[DFT (r2SCAN)] RuAl (space group Pm3̄m), unsupported (111) film with a thickness of 0.78 nm, made, thickness 9 atomic layers, two Al-terminated surfaces, plus an ordered top-side N adlayer, areal density 6.5 at./nm², T = 300 K, I ∥ [12̄1] (remark: not checked against measurements; the adsorbed layer is unstable against desorbing as molecules): ballistic conductance per width (Fermi level shifted by -0.2 eV) = 5.58 G₀/nm, ballistic conductance per width (Fermi level shifted by -0.1 eV) = 4.87 G₀/nm, ballistic conductance per width (Fermi level shifted by +0.1 eV) = 4.03 G₀/nm, ballistic conductance per width (Fermi level shifted by +0.2 eV) = 4.21 G₀/nm
[r2SCAN+rVV10] a-HfO₂ slab with 6.7 surface OH per nm², reaction [C6H5N]H* + Ru(EtCp)2 → [C6H5N]Ru(EtCp)* + EtCpH (Ru(EtCp)2 = bis(ethylcyclopentadienyl)ruthenium) at a full inhibitor layer of aniline (bound by aniline + OH* → C6H6N* + H2O; 4.2 per nm²), less one molecule per cell,, lateral cell area: 1.19 nm² (remark: one patch of a glass that a learned potential made): reacting H-C distance at the transition state = 1.33 Å, reacting Ru-N distance at the transition state = 2.18 Å, reacting N-H distance at the transition state = 1.34 Å, reacting Ru-C distance at the transition state (shortest of 5) = 2.13 Å, reacting Ru-C distance at the transition state (longest of 5) = 3.13 Å
[r2SCAN+rVV10 on rescaled rev-vdW-DF2 geometries] B in-diffusion at Al-terminated Al₃Ta(110), 1.4 B atoms/nm², from the lowest-energy site within 2.15 Å below the surface to the lowest-energy site at a depth of 2.15–5 Å (remark: not checked against measurements): overall barrier (without zero-point energy) = 2.87 eV
[DFT (r2SCAN)] CoSi₂ (space group Fm3̄m), fluorite phase, (001)[100] shear deformation with the remaining strain components free to relax: strain energy (at 1.4% shear strain) = 0.8 meV/atom, strain energy (at 3.5% shear strain) = 4.8 meV/atom, strain energy (at 7% shear strain) = 18.2 meV/atom
[optB88-vdW//rev-vdW-DF2] the reaction SiH2CH3* → CH3* + SiH2* on Cu(111) (remark: the same calculation in rev-vdW-DF2 missed its lab check): activation barrier from the adsorbed reactant = 1.35 eV
[harmonic transition-state theory on optB88-vdW//rev-vdW-DF2] dissociation of adsorbed CH₃NH₂ into adsorbed CH₃NH and H on the Ni/Si-terminated NiSi(111) surface (remark: the same calculation in rev-vdW-DF2 missed its lab check on barriers): log10 of the forward rate constant in s⁻¹ (200 °C) = 6.6, log10 of the forward rate constant in s⁻¹ (300 °C) = 7.7, log10 of the forward rate constant in s⁻¹ (400 °C) = 8.5, log10 of the backward rate constant in s⁻¹ (300 °C, per site at unit coverages) = 1.8, log10 of the reaction probability per collision from the gas (300 °C) = 0.0
[DFT (r2SCAN)] amorphous-phase InGaZnO₄, 13 O atoms (those within 4 Å of the defect) at an O vacancy holding one H (charge +1; as H on metal; the missing O was bonded to 2 In and 1 Ga; nearest metals Ga at 1.9 Å, In at 2.1 Å, In at 2.7 Å, In at 3.5 Å and In at 3.6 Å) (remark: not checked against measurements; a learned potential made the glass; without the cell's charged background, about 0.2 eV higher per unit of positive charge): mean initial-state O 1s binding-energy shift (relative to the same atoms without the defect) = 0.13 eV
[hybrid DFT (HSE06)] beta-LiSn, relaxed using the r2SCAN functional: product ρλ of resistivity and mean free path (constant mean free path, along a) = 19.9 ×10⁻¹⁶ Ω m², product ρλ of resistivity and mean free path (constant mean free path, along c) = 20.5 ×10⁻¹⁶ Ω m², product ρλ of resistivity and mean free path (constant mean free path, from the conductivity's mean over directions) = 20.1 ×10⁻¹⁶ Ω m²